{"compound": "CdHg2Zn2Te5", "space_group": "C2", "method": "r²SCAN", "V/N [Å3/atom]": 32.4}
{"compound": "(100) ordered Mg0.5Cd0.5S surface", "space_group": "Pna2_1, orthorhombic", "system": "10.6 Å film", "method": "PBEsol", "VBM depth below vacuum [eV]": 6.23}